- (11-20)-oriented NiSrSi2 surface (R3m), 7.8 Å film: HSE03 work function Φ 3.4 eV
- CrOCl (Pmmn), sheet, 2 layers: LDA+U net magnetic moment μ 1.0 μB per atom
- (110)-oriented Co4IrFe surface (Pmmm), 4.1 Å film: PBEsol+DMFT (remark: not the ground state) largest paramagnetic-state d-shell local moment at long times 2.284 μ_B, maximum short-time (τ = 0) d-shell moment 2.647 μ_B
- Hg2Zn3S3Te2 (Cm): PET-OMat-S (machine-learned potential) E_form -0.4 eV/atom
- ZnCoMn2 (F-43m): HSE06 electronic density of states near the Fermi level (within about 0.2 eV) 0.732 states/eV per atom, spin polarisation of the electronic states near the Fermi level -65.96 %, maximum local spin moment 3.767 μ_B
- Sn4Cd2Te3S3 (Amm2): OFR2 (remark: doubtful: it includes the strain energy of another functional's geometry) alloy formation enthalpy from the I4/mmm parent compounds Sn2CdS3 and Sn2CdTe3 61.47 meV per atom
- MgZn5S5Se (P3m1), neutral Zn vacancy (site 5 of 5), 36-atom cell, from the pure elements: r2SCAN+D3(BJ)-ATM E_form 4.7 eV
- (10-10)-oriented SnCs2Cl6 surface (P-3m1), 18.7 Å film: HSE06 ionization energy 7.2 eV
- Sn3GeSi12 (Cm), neutral Sn vacancy (next to 3 Si and 1 Sn), 32-atom cell: HSE06 electronic density of states near the Fermi level (within about 0.4 eV) 0.089 states/eV per atom
- Ta2AlO6 (P42/mnm), (001) surface, 13.4 Å film: PBEsol work function Φ 4.8 eV
- vacancy-ordered double perovskite ZrRb2Cl6 (Fm-3m), point defect V_Rb⁰, 36-atom cell: r2SCAN+D3(BJ) (remark: doubtful) total spin magnetic moment of the cell 1 μ_B
- ordered InAs0.75Sb0.25 (P-4m2), point defect V_Sb⁰, 32-atom cell, from the pure elements: SCAN (remark: doubtful: it includes the strain energy of another functional's geometry) E_form 2.3 eV